Simulation summary

Task: estimate the DFT (PBEsol) result for AgPtMg2 in P4/mmm, No. 123 (remark: doubtful).
Answer: electronic density of states near the Fermi level (within about 0.2 eV) 0.317 states/eV per atom